DFT-HSE06 run on ZrSnO4 (space group Cmmm), 1 + 1 superlattice finished: volume = 12.5 Å³/atom
PBEsol+DMFT run on tetragonal rutile VO2 finished: computed band gap = 0.00 eV [lab value: VO2 (monoclinic M1, P21/c): band gap = 0.7 eV (approximate, insulating phase below 68 C)]
DFT-r2SCAN run on orthorhombic HfTi2N (space group No. 36) finished: density = 8.053 g/cm³, mean distance to the nearest neighbour = 2.125 Å, lattice constant a = 3.125 Å, lattice constant b = 15.38 Å, lattice constant c = 4.945 Å, mean distance from Ti to its nearest neighbour = 2.094 Å
BEEF-vdW run on tetragonal FeCoGaGe (space group No. 129), periodic 1/1 multilayer finished: density of states within about 0.4 eV of the Fermi level = 0.568 states/eV per atom
DFT (LDA) run on rhombohedral Hf3Zr3PtPd (space group No. 146), periodic 1/1 multilayer finished: density of states within about 0.4 eV of the Fermi level = 1.113 states/eV per atom
DFT-HSE06 run on Cd2SiGeN4 (space group P2221), 2 + 2 superlattice finished: density = 6.399 g/cm³, mean distance to the nearest neighbour = 1.906 Å, lattice constant a = 4.853 Å, lattice constant b = 8.422 Å, lattice constant c = 4.846 Å, mean distance from Si to its 4 nearest neighbours = 1.752 Å
DFT-PBEsol run on TaNbB3 (space group C2/m), 2 + 2 superlattice finished: density of states within about 0.4 eV of the Fermi level = 0.270 states/eV per atom
DFT-r2SCAN run on Sc3Hf (space group P21/m) finished: volume = 24.1 Å³/atom
DFT-PBEsol run on orthorhombic LaScW2Fe2 (space group No. 53), periodic 2/2 multilayer finished: computed band gap = 0.00 eV
DFT-PBEsol run on hexagonal BaSrAu2Si2 (space group No. 187), periodic 3/3 multilayer finished: density of states within about 0.4 eV of the Fermi level = 0.600 states/eV per atom
DFT (LDA) run on Sb2S2Te, isolated sheet, bilayer, 180° twist, S on top of S finished: electron affinity = 5.09 eV
PBEsol+DMFT run on HfCoB3 (space group Cmcm) finished: largest lasting moment of a d shell in the paramagnet = 0.073 μB, largest instantaneous moment of a d shell = 1.440 μB, mass enhancement of the quasiparticles = 1.218